compound, case, method, remark, result
"freestanding (100)-oriented Hf₀.₅Zr₀.₅O₂ thin film 6 cation layers thick, cut from the ferroelectric orthorhombic Pca2_1 phase", "polar axis c, Hf and Zr in alternate planes, 1×2 cell, bare, doped with 2 N for O and 1 O vacancy per 51 Å² cell, dopants in the middle layers", LDA on r²SCAN+rVV10 geometries, not checked against measurements; the doped film is only metastable, solution energy with NH₃ consumed and H₂O released 3.127 eV per N
"free-standing HfO₂ slab (parent phase: tetragonal P42/nmc, orientation: (101), cation layers: 6)", "indexed on a 3.6 × 3.6 × 5.2 Å cell, bare, doped with 2 N for O and 1 O vacancy per 45 Å² cell, dopants in the middle layers", PBEsol on r²SCAN+rVV10 geometries, not checked against measurements; the doped film is only metastable, solution energy with NH₃ consumed and H₂O released 2.666 eV per N; vacuum-level step change abs(ΔE_vac(doped) − ΔE_vac(undoped)) 0.31 eV
"freestanding (001)-oriented ZrO₂ thin film 6 cation layers thick, cut from the ferroelectric orthorhombic Pca2_1 phase", "polar axis c, 1×2 cell, with 2 × (OH⁻ added on the positive face and H⁺ added on the negative face), doped with 2 N for O and 1 O vacancy per 53 Å² cell, dopants in the middle layers", LDA on r²SCAN+rVV10 geometries, not checked against measurements; the doped film is only metastable, solution energy with NH₃ consumed and H₂O released 3.019 eV per N